When CsPH (P1, No. 1) is calculated with DFT (PBEsol) (remark: without LO-TO splitting), the highest zone-center phonon is 2074 cm-1. We ran DFT (PBEsol) on HfCo3 (Pm-3m, No. 221) (remark: without LO-TO splitting) and found that its highest zone-center phonon is 247 cm-1. When ScSeTe (P-1, No. 2) is calculated with DFT (PBEsol) (remark: without LO-TO splitting), the highest zone-center phonon is 257 cm-1. We ran MACE-MPA-0 (machine-learned potential) on DyLuNi2Ga4 (Amm2, No. 38) (remark: not the ground state; without LO-TO splitting) and found that its highest zone-center phonon is 206 cm-1. We ran DFT (PBEsol) on Ti2Pd2GeSi (Pmc2_1, No. 26) (remark: without LO-TO splitting) and found that its highest zone-center phonon is 403 cm-1. When TiSi (Cmmm, No. 65) (+1.5% strain applied along the [001] axis) is calculated with DFT (r2SCAN) (remark: without LO-TO splitting), the highest zone-center phonon is 355 cm-1. We ran DFT (PBEsol) on FeRh4AuGa2 (P4/mmm, No. 123) (remark: without LO-TO splitting) and found that its highest zone-center phonon is 254 cm-1. We ran vdW-DF-cx on BaInAlO4 (I4mm, No. 107) (remark: without LO-TO splitting) and found that its highest zone-center phonon is 751 cm-1. When CrFeIr2 (Pmmm, No. 47) is calculated with DFT (PBEsol) (remark: without LO-TO splitting), the highest zone-center phonon is 271 cm-1. We ran DFT (PBEsol) on NbCo2Sb (Fm-3m, No. 225) (remark: without LO-TO splitting) and found that its highest zone-center phonon is 190 cm-1. When BeZn4Te5 (I-4) is calculated with DFT (PBEsol) (remark: without LO-TO splitting), the highest zone-center phonon is 438 cm-1. We ran hybrid DFT (HSE06) on Nb5Mo (P-3m1, No. 164) (remark: without LO-TO splitting) and found that its highest zone-center phonon is 237 cm-1. We ran PET-MAD-S 1.6 (machine-learned potential) on Hf3VC3N (R3m, No. 160) (remark: without LO-TO splitting) and found that its highest zone-center phonon is 702 cm-1. We ran DFT (r2SCAN) on Ag3TeS3F (R3m, No. 160) (remark: without LO-TO splitting) and found that its highest zone-center phonon is 365 cm-1. We ran DFT (r2SCAN) on AuCd2InS4 (I-42m, No. 121) (remark: without LO-TO splitting) and found that its highest zone-center phonon is 309 cm-1. When Ru5Mn3 (I4/mmm, No. 139) is calculated with MACE-MPA-0 (machine-learned potential) (remark: not the ground state; without LO-TO splitting), the highest zone-center phonon is 222 cm-1.